## Nb4ZnC2 (Cmcm)
DFT (r2SCAN) results
field gradient Vzz (Zn): 0.19 ×10²¹ V/m²
field gradient's asymmetry (Zn): 0.43
quadrupole coupling size (Zn): 0.563 MHz
highest NQR line (Zn): 0.163 MHz
field gradient Vzz (C): -0.54 ×10²¹ V/m²
field gradient's asymmetry (C): 0.06

## CaCuNpSe3 (Cmcm, no. 63)
r2SCAN shifted to the HSE06 gap results
calculated onset above band gap: 0.32 eV
onset of direct absorption at 10 per μm: 2.45 eV
direct absorption at 589 nm: 7.1 per μm
efficiency of an ideal solar cell 0.5 μm thick by direct absorption: 23.4 %

## BaPdIn (P213, no. 198)
DFT (r2SCAN) results
remark: metallic, and in good metals electrons carry most of the heat
bulk over shear modulus: 5.60
longitudinal sound speed: 2.81 km/s
transverse sound speed: 1.07 km/s
mean sound speed: 1.21 km/s
Debye temperature: 114 K
minimum lattice thermal conductivity: 0.28 W/(m K)

## MgHf2Au2 (P4/mbm, no. 127)
DFT (r2SCAN) results
states at Fermi level with spin-orbit coupling: 0.52 per eV per atom